Computed values

According to PBEsol, In2Al8N8SbAs (P-4) has an average volume per atom of 14 A^3/atom.
According to AM05, NaCl-type tin(II) telluride has a theoretical ε(lowest unoccupied) − ε(highest occupied) of 0.019 eV.
According to BEEF-vdW, a neutral O interstitial in Ba6Bi3O2 (I4/mmm) (33-atom cell, from the pure elements) (remark: doubtful: it includes the strain energy of another functional's geometry) has an energy of formation of -2.3 eV.
At the PET-OMat-S (machine-learned potential) level, monoclinic Ag3Rh3Co6Al4 (Cm) shows a G_VRH of 57.08 GPa, a polycrystalline Young's modulus (Hill) of 152.0 GPa, a largest normal-mode wavenumber at the simulation cell's Brillouin-zone center of 334.9 cm^-1, an isotropic Poisson ratio (VRH) of 0.331, a polycrystalline longitudinal sound velocity of 5.188 km/s and an isotropic aggregate V_S of 2.606 km/s.
According to r2SCAN, orthorhombic YRhGa(010) (Pnma) (4.3 Å film) has a surface energy of 1.4 J/m^2.
At the r2SCAN level, Ru substituting for Rh in RhPd2Cu5 (Fmmm) (1 in 4) shows a density of electronic states g(E) within roughly 0.4 eV on either side of the Fermi level of 0.757 states/eV per atom, an electron spin polarization in an energy window around E_F of -19.97 %, a total magnetic moment per cell of 3.703 Bohr magnetons and a largest local magnetic moment (spin contribution) of 1.583 Bohr magnetons.
At the LDA level, rhombohedral Y3GaN (R-3m) shows a density of electronic states g(E) within roughly 0.4 eV on either side of the Fermi level of 0.367 states/eV per atom.
At the HSE03 level, orthorhombic Hf2TaNbGe2(100) (Immm) (3.8 Å film) shows a workfunction of 3.9 eV.